An O atom (bonded to 1 In, 1 Ga and 1 Zn; 3.91 Å from the defect) at interstitial H (charge -1; as a hydroxyl; nearest metals Ga at 2.3 Å, Zn at 2.5 Å, Zn at 2.6 Å, In at 3.0 Å and Zn at 3.1 Å) in amorphous InGaZnO4 (cooled at 3 K/ps) was studied in LAK on r2SCAN geometries (remark: such values missed their lab check; a learned potential made the glass; it may ionize in a larger cell; metals trap two of the electrons, and in HSE06 such forms are almost never as stable as charge +1), where its NQCC C_Q for ¹⁷O equals 5.18 MHz. 2H-MoS2:V (P63/mmc, [V] = 7.7×10²⁰ cm⁻³, 4.17% of Mo sites) (bulk layered structure, periodically repeated neutral impurities, r2SCAN+rVV10 lattice of the pure host, spin-orbit coupling not included) was studied in HSE06 on r2SCAN+rVV10 geometries (remark: this method missed its lab check), where its computed shift in band-gap energy when the undoped host is given as many holes, balanced by a uniform negative background charge equals -0.056 eV, its optical mass m_opt with the acceptors replaced by host atoms and jellium at the same hole count equals 0.774 m_0 and its unscreened plasma energy of the undoped host at the same hole concentration with a jellium background equals 1.17 eV. gaseous HfOF (name: fluorooxohafnium) was studied in ωB97M-V//ωB97X-D3(BJ) (remark: not checked against measurements), where its vertical IE equals 7.87 eV, its first adiabatic ionization energy equals 7.75 eV, its vertical electron affinity (VEA) equals 1.89 eV, its adiabatic electron affinity equals 1.91 eV and its anion vertical detachment energy equals 2.00 eV. the aqueous cleavage of the Ge-O bond of Ge(OGeH3)(OH)2-OGeH3 (a cluster model of GeO2) by F⁻ (3 further explicit waters, etchant at 1 mol/L, associative path) was studied in r2SCAN-D4/SMD//B3LYP-D4 (remark: this method missed its lab check; the change with temperature is unreliable), where its log10 k (Eyring, per bond, k in s⁻¹, 80 °C, 1 M etchant) equals 3.3.